Computed values

Formula & Symmetry & Case & Theory & Remark & Formation enthalpy [eV] \\
\hline
ZnMg$_{6}$O$_{7}$ & No. 12 & neutral V$_\text{Mg}$ (site 2 of 3), 42-atom cell, from the pure elements & r2SCAN & doubtful: it includes the strain energy of another functional's geometry & 8.71 \\
Hf3Zr2N5 & C2/m & neutral N vacancy (next to 5 Hf and 1 Zr), 30-atom cell, from the pure elements & PBE & - & 3.29 \\
AlGa$_{3}$In$_{2}$N$_{6}$ & No. 6 & neutral Al$_\text{Ga}$ (site 3 of 3), 24-atom cell, from the pure elements & PET-OMat-S (machine-learned potential) & - & -1.71 \\
ZnCu$_{2}$O$_{4}$ & No. 70 & neutral Zn$_\text{Cu}$, 28-atom cell, from the pure elements & PBE & doubtful & -0.56 \\
PdIrTi$_{2}$Si$_{4}$ & No. 6 & neutral Ti$_\text{Ir}$, 32-atom cell, from the pure elements & r2SCAN & doubtful: it includes the strain energy of another functional's geometry & 0.01 \\
MoWSTe$_{3}$ & No. 156 & neutral W$_\text{Te}$ (site 2 of 3), 24-atom cell, from the pure elements & PET-OMat-S (machine-learned potential) & doubtful: it includes the strain energy of another functional's geometry & 4.54 \\
AlGaN$_{2}$ & No. 156 & neutral V$_\text{N}$ (next to 1 Al and 3 Ga), 32-atom cell, from the pure elements & PBEsol+D3(BJ) & doubtful: it includes the strain energy of another functional's geometry & 3.95 \\
Ti$_{2}$Zr$_{2}$Si$_{3}$Ge & No. 1 & neutral O$_\text{i}$, 32-atom cell, from the pure elements & PBEsol & - & -2.02 \\
paramelaconite (Cu$_{4}$O$_{3}$) & - & neutral O$_\text{i}$, 28-atom cell, Cu-rich & PBE & - & 1.09 \\
Al$_{5}$GaIn$_{2}$N$_{8}$ & No. 156 & neutral V$_\text{N}$ (site 8 of 8), 48-atom cell, from the pure elements & PET-OMat-S (machine-learned potential) & - & 3.68 \\
PbGe2SeTe2 & P3m1 & neutral Se-on-Te antisite (6-fold site), 24-atom cell, from the pure elements & PBEsol & - & -0.20 \\
LiSbS$_{3}$ & No. 161 & neutral S$_\text{i}$, 30-atom cell, from the pure elements & PET-MAD-S 1.6 (machine-learned potential) & - & -0.12 \\
AlGa$_{3}$O$_{6}$ & No. 8 & neutral V$_\text{O}$ (site 6 of 6), 30-atom cell, from the pure elements & MACE-MPA-0 (machine-learned potential) & - & 5.79 \\
Al$_{3}$In$_{2}$P$_{2}$As$_{3}$ & No. 8 & neutral Al$_\text{As}$ (next to 3 Al and 1 In), 30-atom cell, from the pure elements & LDA & - & 3.29 \\
MoNbS$_{2}$Se$_{2}$ & No. 156 & neutral V$_\text{Nb}$, 24-atom cell, from the pure elements & PBE+D3(BJ) & - & 4.68 \\
Zn$_{3}$Mg$_{2}$S$_{5}$ & No. 8 & neutral Mg$_\text{Zn}$ (site 3 of 3), 30-atom cell, from the pure elements & PBE & doubtful: it includes the strain energy of another functional's geometry & -1.17 \\